Simulation summary

- monoclinic ordered MoS0.5Se1.5 (Cm, #8), 2D slab, number of layers: 2: HSE06@PBE (remark: doubtful) valence band maximum below the vacuum level 4.98 eV
- tetragonal ordered CsI0.5Br0.5 (I4/mmm, #139), Te_Br defect, (001)-oriented, in-plane biaxial strain of -0.8%, 1 of 8 sites doped: PBE+D3 (remark: doubtful: it includes the strain energy of another functional's geometry) substitution energy E_sub 3.52 eV
- orthorhombic Ti4CN (Cmmm, #65), Sn_Ti defect (next to 2 C and 1 N), 1 in every 16 substituted: PET-OMAD-S (machine-learned potential) substitution energy E_sub 3.00 eV
- rhombohedral Ti2O3 (R-3c, #167): PBEsol+D3(BJ) computed electronic band gap 0.00 eV; vs experiment: band gap = 0.2 eV (corundum, approximate, semiconducting phase below 390 K)
- orthorhombic RhPtO4 (Pmmm, #47): revPBE mean density of states in a window of roughly ±0.4 eV centred on EF 0.568 states/eV per atom
- cubic MnTe (Fm-3m, #225), (1 1 0)-oriented surface, film thickness 9.9 Å: PBEsol (remark: not the ground state) surface energy σ 0.64 J/m2
- trigonal WSeS (P-3m1, #164), 2D slab, number of layers: 3: LAK (remark: doubtful) EA 3.47 eV
- trigonal GeSSe (P3m1, #156), Sb_Ge defect, 1 in every 9 substituted: PET-OMAD-S+D3(BJ) (machine-learned potential) substitution energy E_sub 0.29 eV
- orthorhombic IrRuRh3NiAl6 (Fmmm, #69): PBE mean density of states in a window of roughly ±0.4 eV centred on EF 0.295 states/eV per atom, mixing enthalpy with respect to Pmmm Ru2Rh3NiAl6 and Pmmm Ir2Rh3NiAl6 -13.90 meV/atom
- SnPtS4 (P2/m), sheet, 3 layers: PBE+D3(BJ) hole effective mass (harmonic mean over directions) 0.903 m_0
- wurtzite AlN (P63mc): HSE06@PBE computed electronic band gap 5.39 eV; vs experiment: band gap = 6.2 eV (wurtzite, 300 K, direct)
- ordered In0.5Al0.25Ga0.25Se, 2D slab: PET-OMat-S (machine-learned potential) formation enthalpy -0.55 eV per atom